Computed values

Crystal  Symmetry  Functional  Remark  ΔH_f [eV per atom]
GaNb4C2P  No. 187  optB88-vdW  doubtful: it includes the strain energy of another functional's geometry  -0.74